| formula | case | method | remark | segregation energy relative to a substitutional site in bulk Rh (negative = favorable segregation) [eV] |
|---|---|---|---|---|
| Hf at the Σ5 (001) twist grain boundary in fcc Rh | substituting for Rh 1.1 Å from the boundary plane, one solute atom per 0.72 nm² | r2SCAN meta-GGA | this method missed its lab check | -0.12 |